DFT results

Sc4MgHf (P4/mmm, tetragonal) / r2SCAN / DOS at the Fermi level (SOC included): 0.66 per eV per atom / cohesive energy with SOC: 3.93 eV per atom
Zr6RuIr (I4/mmm) / r2SCAN / DOS at the Fermi level (SOC included): 0.80 per eV per atom / cohesive energy with SOC: 6.14 eV per atom
Ba2HfTaO6 (Fm-3m) / r2SCAN / DOS at the Fermi level (SOC included): 0.21 per eV per atom
Hf2Al3Si2 (C2/m, monoclinic) / r2SCAN / DOS at the Fermi level (SOC included): 0.40 per eV per atom / cohesive energy with SOC: 5.01 eV per atom
WCrIr2 (I4/mmm, tetragonal) / r2SCAN / DOS at the Fermi level (SOC included): 0.62 per eV per atom / cohesive energy with SOC: 6.20 eV per atom
Zr6AlSn (P-6m2, hexagonal) / r2SCAN / DOS at the Fermi level (SOC included): 0.59 per eV per atom
Ca2CuAuSb2 (Pm, monoclinic) / r2SCAN / DOS at the Fermi level (SOC included): 0.03 per eV per atom
SrCu2Sn (R-3m) / r2SCAN / DOS at the Fermi level (SOC included): 0.27 per eV per atom
Na2CaSnTe4 (P2/m, monoclinic) / r2SCAN+rVV10 / DOS at the Fermi level (SOC included): 0.27 per eV per atom
ordered Hf0.5Zr1.5Co (Fmm2, orthorhombic) / r2SCAN / DOS at the Fermi level (SOC included): 0.79 per eV per atom / cohesive energy with SOC: 5.52 eV per atom
Nb12MoSn3 (Pmmm, orthorhombic) / r2SCAN / DOS at the Fermi level (SOC included): 0.83 per eV per atom
Ba2AuSi2 (C2/m) / r2SCAN / DOS at the Fermi level (SOC included): 0.46 per eV per atom
BaMg2Au (Cmcm, orthorhombic) / r2SCAN / DOS at the Fermi level (SOC included): 0.57 per eV per atom
CaAg2Au4Ga (R-3m, rhombohedral) / r2SCAN / DOS at the Fermi level (SOC included): 0.25 per eV per atom
Eu2CuTe4 (P-4m2) / r2SCAN+rVV10 / DOS at the Fermi level (SOC included): 0.80 per eV per atom
TaRhIr2 (P4/mmm) / r2SCAN / DOS at the Fermi level (SOC included): 0.35 per eV per atom / cohesive energy with SOC: 7.11 eV per atom
SrCaMg4Pt2 (Amm2) / r2SCAN / DOS at the Fermi level (SOC included): 0.53 per eV per atom
Mg5IrAg4 (P4/mmm, tetragonal) / r2SCAN / DOS at the Fermi level (SOC included): 0.30 per eV per atom
YRhPt4 (Cmmm, orthorhombic) / r2SCAN / DOS at the Fermi level (SOC included): 0.57 per eV per atom / cohesive energy with SOC: 5.66 eV per atom
Pd12Au6Al (R-3, rhombohedral) / r2SCAN / DOS at the Fermi level (SOC included): 0.79 per eV per atom
NiAuGa2Te4 (I-4, tetragonal) / r2SCAN+rVV10 / DOS at the Fermi level (SOC included): 0.21 per eV per atom
Ni6Cu5Sb (P2/m, monoclinic) / r2SCAN / DOS at the Fermi level (SOC included): 0.50 per eV per atom
Y5CTe4 (I4, tetragonal) / r2SCAN+rVV10 / DOS at the Fermi level (SOC included): 0.61 per eV per atom
Ac2Mg6Si3 (P-62m, hexagonal) / r2SCAN / DOS at the Fermi level (SOC included): 0.12 per eV per atom